Simulation summary

formula & space group & system & functional & remark & result \\
\hline
ScRuRhGa & F$\bar{4}$3m, no. 216 & Ru-99 Moessbauer spectrometry & DFT (r2SCAN) & - & isomer shift (IS) at the Ru site relative to Ru metal -0.52 mm/s; e²qQ for Ru 0.00 mm/s \\
Cr$_2$Fe$_3$Ge$_2$ & R3m, no. 160 & - & DFT (r2SCAN) & - & bulk resistivity times mean free path along the axis where the product is largest 62.8 ×10⁻¹⁶ Ω m²; spin polarisation of the current 81 % \\
Ca$_4$SiN$_4$ & P$\bar{1}$, no. 2 & - & DFT (r2SCAN) & - & average partial charge on calcium by Bader partitioning 1.43 e; average partial charge on silicon by Bader partitioning 3.05 e; average partial charge on nitrogen by Bader partitioning -2.19 e \\
Mg5Cu4Ag & P4/mmm & - & DFT (r2SCAN) & - & 3d-projected electron count per Cu site in the occupied bands 9.9; mean energy of the filled copper 3d states measured from the Fermi level -3.17 eV; 4d-projected electron count per Ag site in the occupied bands 9.9; mean energy of the filled silver 4d states measured from the Fermi level -5.45 eV \\
Y$_8$AuGe$_5$ & I$\bar{4}$, no. 82 & - & DFT (r2SCAN) & - & formation energy -0.9 eV/atom \\
Cu3AuSn & P213 & - & DFT (r2SCAN) & - & L* (CIELAB colour) 90; a* 0.00; b* coordinate in CIELAB colour space 12; CIELAB chroma C* 12 \\
NiPd$_2$As$_2$ & Ibam, no. 72 & - & DFT (r2SCAN) & metallic, and in good metals electrons carry most of the heat & B/G 2.60; longitudinal wave velocity 4.80 km/s; shear wave velocity 2.42 km/s; mean acoustic wave velocity 2.71 km/s; T$_D$ 325 K; theoretical minimum κ$_L$ 0.87 W m-1 K-1 \\
NaAg$_2$AsS$_4$ & I$\bar{4}$2m, no. 121 & - & hybrid DFT (HSE06) & - & calculated min. direct gap 2.25 eV; calculated band gap including spin-orbit coupling 2.08 eV \\
Ta$_4$OTe$_9$I$_4$ & C2/c, no. 15 & - & r2SCAN+rVV10 & - & 5p-projected electron count per Te site in the occupied bands 4.0; centre of gravity of the occupied Te 5p states with respect to the top of the valence band -3.19 eV; 5p-projected electron count per I site in the occupied bands 5.3; centre of gravity of the occupied I 5p states with respect to the top of the valence band -2.72 eV \\
NbWIr2 & P4/mmm & - & DFT (r2SCAN) & - & unscreened free-carrier plasma energy ħω_p 7.67 eV; minimum principal-axis bare plasma energy ħω_p,min 7.45 eV; energy of the lowest plasmon mode 13.87 eV; solar-weighted absorptance of an optically thick sample 37 %; visible transmittance T$_{vis}$ at a film thickness of 10 nm 14 %; hyperbolic bandwidth 0.00 eV \\
CuMn$_2$F$_9$ & P$\bar{3}$m1, no. 164 & - & r2SCAN+U & - & logarithmic volume derivative of the magnetic moment 0.20; bulk modulus −V(∂P/∂V) 111 GPa \\
Au2BiSb & Pmmn & - & r2SCAN+rVV10 & - & formation energy 0.0 eV/atom \\
MgPdAg & Cm, no. 8 & - & DFT (r2SCAN) & - & 4d-projected electron count per Pd site in the occupied bands 9.6; mean energy of the filled palladium 4d states measured from the Fermi level -2.85 eV; 4d-projected electron count per Ag site in the occupied bands 9.9; mean energy of the filled silver 4d states measured from the Fermi level -5.20 eV \\
RbAgThCl$_6$ & P$\bar{3}$1c, no. 163 & - & hybrid DFT (HSE06) & - & calculated min. direct gap 5.30 eV; calculated band gap including spin-orbit coupling 5.26 eV; calculated lowest direct energy gap with spin–orbit effects 5.27 eV \\
Mn$_3$FeSi$_4$ & R3, no. 146 & - & DFT (r2SCAN) & metallic, and in good metals electrons carry most of the heat & B/G 1.70; longitudinal wave velocity 7.56 km/s; shear wave velocity 4.35 km/s; mean acoustic wave velocity 4.83 km/s; T$_D$ 635 K; theoretical minimum κ$_L$ 1.8 W m-1 K-1 \\
C21H13ClO & P-1 & - & r2SCAN+rVV10 & - & electron effective mass for density of states calculations 2.7 m_0; 300 K effective density of conduction-band states N$_C$ 1.1e+20 cm⁻³; energy separation to the next conduction band 0.46 eV; hole effective mass 6.6 m_0; density-of-states mass m$_d$* for holes 5.7 m_0; N$_v$ at room temperature 3.4e+20 cm⁻³ \\